At the r²SCAN level, full-Heusler Ni2HfSn (Fm-3m) shows a plasma frequency of 4.1 eV, a r.m.s. band velocity at the Fermi level of 0.47 ×10⁶ m/s, an ω$_{log}$ of 10 meV, a ħω̄_2 of 12 meV, an electron-phonon coupling constant λ times mean square phonon energy of 78 meV² and a phonon energy at 50% of the integrated e-ph coupling strength λ of 9.5 meV. According to PBEsol+SOC, calcium iridium silicide (Ca$_3$Ir$_4$Si$_4$) (I$\bar{4}$3m, no. 217) has a plasma frequency of 2.0 eV, a r.m.s. band velocity at the Fermi level of 0.20 ×10⁶ m/s, a N_↑(E$_F$) + N_↓(E$_F$) of 0.66 per eV per atom, an electron-phonon coupling strength of 0.58, an electron-phonon coupling parameter for transport of 0.64 and an energy below which phonons contribute 50% of the transport coupling constant λ$_{tr}$ of 17 meV. At the r²SCAN level, titanium aluminum carbide (Ti$_8$AlC$_4$) (I4/m, no. 87) shows a plasma frequency of 2.7 eV, a r.m.s. band velocity at the Fermi level of 0.25 ×10⁶ m/s, a N_↑(E$_F$) + N_↓(E$_F$) of 0.59 per eV per atom, an electron-phonon coupling strength of 0.36, an electron-phonon coupling parameter for transport of 0.38 and an energy below which phonons contribute 50% of the transport coupling constant λ$_{tr}$ of 31 meV. At the PBEsol+SOC level, eta-Sn$_4$Au (Ccce, no. 68) shows a plasma frequency along the a axis of 5.4 eV, a b-axis plasma energy of 5.1 eV and a plasma energy along the c axis of 5.1 eV. According to PBEsol+SOC, yttrium copper telluride (Y$_2$Cu$_2$Te) (P$\bar{6}$m2, no. 187) has a plasma frequency of 3.3 eV, a r.m.s. band velocity at the Fermi level of 0.37 ×10⁶ m/s, a N_↑(E$_F$) + N_↓(E$_F$) of 0.69 per eV per atom, an electron-phonon coupling strength of 0.39, an electron-phonon coupling parameter for transport of 0.42 and an energy below which phonons contribute 50% of the transport coupling constant λ$_{tr}$ of 12 meV. At the r²SCAN level, Pd8In2Se (P4/mmm) shows a plasma frequency of 3.0 eV, a r.m.s. band velocity at the Fermi level of 0.44 ×10⁶ m/s, a N_↑(E$_F$) + N_↓(E$_F$) of 0.28 per eV per atom, an electron-phonon coupling strength of 0.20, an electron-phonon coupling parameter for transport of 0.19 and an energy below which phonons contribute 50% of the transport coupling constant λ$_{tr}$ of 12 meV. At the r²SCAN level, zirconium zinc nitride (Zr$_3$ZnN) (Cmcm, no. 63) shows a plasma frequency of 3.3 eV, a r.m.s. band velocity at the Fermi level of 0.32 ×10⁶ m/s, an ω$_{log}$ of 17 meV, a ħω̄_2 of 22 meV, an electron-phonon coupling constant λ times mean square phonon energy of 250 meV² and a phonon energy at 50% of the integrated e-ph coupling strength λ of 17 meV. According to r²SCAN, samarium ruthenium boride (SmRu$_2$B$_2$) (Fddd, no. 70) has a plasma frequency of 2.9 eV, a r.m.s. band velocity at the Fermi level of 0.37 ×10⁶ m/s, a N_↑(E$_F$) + N_↓(E$_F$) of 0.33 per eV per atom, an electron-phonon coupling strength of 0.37, an electron-phonon coupling parameter for transport of 0.40 and an energy below which phonons contribute 50% of the transport coupling constant λ$_{tr}$ of 15 meV. According to r²SCAN, intermetallic Ni$_2$AuSn$_4$ (R$\bar{3}$m, no. 166) has a plasma frequency along the a axis of 6.5 eV and a plasma energy along the c axis of 4.2 eV. At the PBEsol+SOC level, shandite Sn$_2$Ni$_3$S$_2$ shows a plasma frequency of 3.1 eV, a r.m.s. band velocity at the Fermi level of 0.35 ×10⁶ m/s, a N_↑(E$_F$) + N_↓(E$_F$) of 0.47 per eV per atom, an electron-phonon coupling strength of 0.39, an electron-phonon coupling parameter for transport of 0.37 and an energy below which phonons contribute 50% of the transport coupling constant λ$_{tr}$ of 14 meV. At the r²SCAN level, erbium copper silicide (Er$_3$Cu$_4$Si$_4$) (Immm, no. 71) shows a plasma frequency of 3.2 eV, a r.m.s. band velocity at the Fermi level of 0.56 ×10⁶ m/s, an ω$_{log}$ of 18 meV, a ħω̄_2 of 25 meV, an electron-phonon coupling constant λ times mean square phonon energy of 110 meV² and a phonon energy at 50% of the integrated e-ph coupling strength λ of 17 meV. According to PBEsol+SOC, Rh$_2$ThB$_2$C (I4/mmm, no. 139) has a plasma frequency along the a axis of 4.1 eV and a plasma energy along the c axis of 4.8 eV. According to r²SCAN, intermetallic YScPt$_2$Ga$_2$ (P$\bar{3}$m1, no. 164) has a plasma frequency of 5.1 eV, a r.m.s. band velocity at the Fermi level of 0.63 ×10⁶ m/s, a N_↑(E$_F$) + N_↓(E$_F$) of 0.45 per eV per atom, an electron-phonon coupling strength of 0.59, an electron-phonon coupling parameter for transport of 0.66 and an energy below which phonons contribute 50% of the transport coupling constant λ$_{tr}$ of 8.2 meV. At the r²SCAN level, Sc4Se3S (Cmmm) shows a plasma frequency along the a axis of 2.9 eV, a b-axis plasma energy of 3.4 eV and a plasma energy along the c axis of 4.3 eV. According to r²SCAN, niobium gallium carbide (R3m, no. 160) has a plasma frequency of 4.7 eV, a r.m.s. band velocity at the Fermi level of 0.53 ×10⁶ m/s, a N_↑(E$_F$) + N_↓(E$_F$) of 0.45 per eV per atom, an electron-phonon coupling strength of 0.42, an electron-phonon coupling parameter for transport of 0.45 and an energy below which phonons contribute 50% of the transport coupling constant λ$_{tr}$ of 24 meV. Experiment gives Sn (I41/amd) an electron–phonon coupling constant of 0.6 (by McMillan's formula). At the PBEsol+SOC level, beta-tin (I4$_1$/amd, no. 141) shows a plasma frequency of 9.0 eV, a r.m.s. band velocity at the Fermi level of 1.34 ×10⁶ m/s, a N_↑(E$_F$) + N_↓(E$_F$) of 0.47 per eV per atom, an electron-phonon coupling strength of 0.77, an electron-phonon coupling parameter for transport of 0.71 and an energy below which phonons contribute 50% of the transport coupling constant λ$_{tr}$ of 9.7 meV. According to r²SCAN, PrRu3B2 (P6/mmm) has a plasma frequency of 4.5 eV, a r.m.s. band velocity at the Fermi level of 0.42 ×10⁶ m/s, a N_↑(E$_F$) + N_↓(E$_F$) of 0.59 per eV per atom, an electron-phonon coupling strength of 0.63, an electron-phonon coupling parameter for transport of 0.69 and an energy below which phonons contribute 50% of the transport coupling constant λ$_{tr}$ of 16 meV. At the r²SCAN level, yttrium cobalt aluminum germanide (Y$_2$CoAl$_4$Ge$_2$) (I4/mmm, no. 139) shows a plasma frequency of 3.0 eV, a r.m.s. band velocity at the Fermi level of 0.57 ×10⁶ m/s, a N_↑(E$_F$) + N_↓(E$_F$) of 0.20 per eV per atom, an electron-phonon coupling strength of 0.16, an electron-phonon coupling parameter for transport of 0.17 and an energy below which phonons contribute 50% of the transport coupling constant λ$_{tr}$ of 20 meV. At the PBEsol+SOC level, intermetallic Ti$_4$MoIr$_3$ (I4/mmm, no. 139) shows a plasma frequency of 3.6 eV, a r.m.s. band velocity at the Fermi level of 0.35 ×10⁶ m/s, a N_↑(E$_F$) + N_↓(E$_F$) of 0.57 per eV per atom, an electron-phonon coupling strength of 0.44, an electron-phonon coupling parameter for transport of 0.46 and an energy below which phonons contribute 50% of the transport coupling constant λ$_{tr}$ of 14 meV. According to r²SCAN, B13C2 (R-3m) has a plasma frequency of 3.2 eV, a r.m.s. band velocity at the Fermi level of 0.38 ×10⁶ m/s, an ω$_{log}$ of 69 meV, a ħω̄_2 of 80 meV, an electron-phonon coupling constant λ times mean square phonon energy of 5000 meV² and a phonon energy at 50% of the integrated e-ph coupling strength λ of 76 meV. At the GGA-PBEsol level, Ti5Ge4 (Pnma) shows a plasma frequency of 1.6 eV, a r.m.s. band velocity at the Fermi level of 0.17 ×10⁶ m/s, a N_↑(E$_F$) + N_↓(E$_F$) of 0.55 per eV per atom, an electron-phonon coupling strength of 0.25, an electron-phonon coupling parameter for transport of 0.25 and an energy below which phonons contribute 50% of the transport coupling constant λ$_{tr}$ of 23 meV. At the r²SCAN level, CaCu4Al8 (I4/mmm) shows a plasma frequency along the a axis of 4.6 eV and a plasma energy along the c axis of 4.6 eV. At the r²SCAN level, holmium platinum arsenide (HoPtAs) (P6$_3$/mmc, no. 194) shows a plasma frequency along the a axis of 2.7 eV and a plasma energy along the c axis of 3.8 eV. At the PBEsol+SOC level, silver tin telluride (Ag$_3$SnTe$_4$) (I$\bar{4}$2m, no. 121) shows a plasma frequency of 2.5 eV, a r.m.s. band velocity at the Fermi level of 0.38 ×10⁶ m/s, a N_↑(E$_F$) + N_↓(E$_F$) of 0.54 per eV per atom, an electron-phonon coupling strength of 0.36, an electron-phonon coupling parameter for transport of 0.35 and an energy below which phonons contribute 50% of the transport coupling constant λ$_{tr}$ of 4.7 meV.